According to r2SCAN meta-GGA, AuCuSn2 in #1 has an average DOS within approximately ±0.4 eV of the Fermi level of 0.355 states/eV per atom.

At the r2SCAN meta-GGA level, neutral Vac(Al) in ordered In0.5Al0.5O in #166 (supercell size: 28 atoms, reference: pure elements) shows a formation energy E_f of 11.4 eV.

At the HSE06 hybrid DFT level, the (010) surface of Pt5Al in #65 (5.8-Å-thick slab) shows a theoretical energy gap of 0.0 eV.

At the r2SCAN meta-GGA level, Sc(Y) (next to 1 Bi, 2 P and 3 Te) in Y6BiP2Te3 in #2 (1 of 18 replaced) shows a ΔE_sub of 0.7 eV.

At the r2SCAN meta-GGA level, neutral Ir(Hf) in Hf4FeIr3 in #139 (supercell size: 32 atoms, reference: pure elements) (remark: doubtful) shows a formation energy E_f of 1.7 eV.

According to r2SCAN meta-GGA, neutral Vac(Mg) in ordered Mg0.25Cd0.5Hg0.25Te in #38 (supercell of 32 atoms) has an average displacement of first-nearest-neighbor atoms away from the defect site of -0.199 Å and a largest host-atom relaxation distance of 0.239 Å.

At the r2SCAN meta-GGA level, Ti4AgAu3Zn8 in #139 (remark: doubtful: it includes the strain energy of another functional's geometry) shows an excess enthalpy over a mechanical mixture of P4/mmm TiAuZn2 and P4/mmm TiAgZn2 of 5.319 meV/atom.

At the HSE06 hybrid DFT level, neutral Vac(C) (site 1 of 2) in TiTaC in #160 (supercell of 24 atoms) shows an average DOS within approximately ±0.4 eV of the Fermi level of 0.426 states/eV per atom.

According to r2SCAN meta-GGA, neutral Cu(i) in Na3Ca2TaO6 in #70 (supercell size: 24 atoms, reference: pure elements) has a formation energy E_f of 5.2 eV.

According to HSE06 hybrid DFT, Ge(Si) in Hf2Cr3Si in #194 (with 25% germanium) has an average DOS within approximately ±0.4 eV of the Fermi level of 0.639 states/eV per atom.

At the DFT-LDA level, PdAu4SnAs2 in #71 shows a theoretical energy gap of 0.0 eV.

According to GGA-PBEsol, Y3Rh in #62 has a cell volume per atom of 26 Å3/atom.

At the GGA-PBEsol level, ordered ZrGe0.5Si0.5O4 in #5 shows a conduction-band effective mass of 0.76 m0.

At the GGA-PBEsol level, Co(Ni) (6-fold site) in Ti4Ni7Ge6 in #229 (1 of 14 replaced) shows an average DOS within approximately ±0.4 eV of the Fermi level of 0.875 states/eV per atom.

According to r2SCAN meta-GGA, the (010) surface of ordered Cd0.25Zn0.75S0.75Te0.25 in #8 (4.0-Å-thick slab) has a surface formation energy of 0.2 J m⁻².

According to HSE06 hybrid DFT, the (001) surface of NiCuTe in #129 (5.8-Å-thick slab) has a theoretical energy gap of 0.0 eV.

At the PBEsol+D3 level, a 2D form of ordered In2SSe1.5Te0.5 (remark: doubtful) shows an E_vac − E_CBM of 5.4 eV.

At the HISS level, the (100) surface of In2Ga3P4As in Imm2 (8.0 Å film) shows a theoretical smallest direct gap of 2.351 eV.

According to BEEF-vdW, Ba3MoO6 in C2/m has a conduction-band effective mass of 0.87 m0.

At the GGA-PBEsol level, Se substituting for As in chalcopyrite CdSiAs2 in I-42d (1 in 16) shows a theoretical largest energy gap near the Fermi level of 0.440 eV and a theoretical energy gap between occupied and unoccupied states of 0.000 eV. Measurements on undoped CdSiAs2 (chalcopyrite, I-42d) find a band gap of 1.6 eV (298 K).

According to r2SCAN meta-GGA, MgLaPd4In2 in R-3m has an a of 4.552 Å, a lattice parameter c of 26.15 Å, a D_calc of 8.689 g/cm³, an average nearest-neighbor distance of 2.755 Å and a shortest interatomic contact of 2.619 Å.

According to MACE-MPA-0 (machine-learned potential), TaNb2W8 in #12 has a heat of formation of -0.1 eV/atom.

At the HLE17 level, a neutral At vacancy in GeBrAt in P3m1 (27-atom cell) (remark: doubtful) shows a total magnetization of the cell of 1 μ_B.

According to SG4, Rb5Cl4I in I4/mmm has a theoretical energy gap of 4.2 eV.